sX-LDA run on ordered MoTeSe0.5S0.5, two-dimensional crystal (remark: doubtful) finished: CBM depth below vacuum = 4.07 eV
HISS run on ZnCdMgTe3 (Imm2, #44), (010) facet, film 8.9 angstroms in thickness finished: CBM depth below vacuum = 3.27 eV
WC run on GeSiC (I4_1md, #109), (110) facet, film 7.1 angstroms in thickness finished: CBM depth below vacuum = 4.71 eV
vdW-DF2 run on LaAuZnAs2 (P3m1), (11-20) surface, 6.5 Å film finished: CBM depth below vacuum = 3.57 eV
HISS+SOC run on ordered Mg0.5Cd0.5S0.5Te0.5 (R3m, #160), (11-20) facet, film 8.6 angstroms in thickness finished: CBM depth below vacuum = 3.41 eV
SCAN+rVV10 run on Bi2BaLi4 (R-3m, #166), (10-11) facet, film 12.4 angstroms in thickness finished: CBM depth below vacuum = 2.31 eV
DFT (r2SCAN) run on Al2CO (I-42d, #122), (110) facet, film 9.4 angstroms in thickness finished: CBM depth below vacuum = 3.54 eV
hybrid DFT (HSE06) run on TiRb2F5 (Immm, #71), (010) facet, film 12.6 angstroms in thickness (remark: doubtful) finished: CBM depth below vacuum = 2.46 eV
DFT (PBEsol) run on AlCa2GeAs (P2_1/m, #11), (010) facet, film 16.9 angstroms in thickness finished: CBM depth below vacuum = 3.23 eV
hybrid DFT (HSE06) run on KLiTlSb (R3m), (11-20) surface, 4.7 Å film finished: CBM depth below vacuum = 2.62 eV
DFT (LDA) run on ordered In0.25Ga0.75Te0.5Se0.5 (Cm, #8), two-dimensional crystal, thickness 1 layer (remark: doubtful) finished: CBM depth below vacuum = 4.69 eV
HSE06+D3(BJ) run on In2Sb4Se4Te5 (Cm, #8), two-dimensional crystal, thickness 1 layer finished: CBM depth below vacuum = 4.68 eV